Formula	Symmetry	System	Functional	Result	experiment
tetragonal Ni4Mn2NbTiSb4	#82	-	phonons alone in PBEsol, with the spins held in order, at 300 K	ρph(300 K) 59.84 μΩ cm; phonon-limited electron MFP at 300 K 5.6 nm	-
CuO	P4/mbm	temperature: 300	r2SCAN+U	r2SCAN+U BTE 4ph share of heat-carrying phonon scattering at T = 300 K 5.9 %; MFP above which phonons contribute half of κL at 300 K from the Boltzmann transport equation with r²SCAN+U 60.6 nm	-
monoclinic WMg3O5	#12	-	r2SCAN+U	atomic volume 10.9 A^3/atom	-
inverse perovskite LiSrH3	Pm-3m	-	r2SCAN+rVV10	calculated density 3.00 g/cm3; E_compound − E_competing phases -27 meV/atom; crystal binding energy relative to isolated atoms 2.75 eV/atom	density = 2.877 g/cm³ (perovskite, X-ray powder diffraction)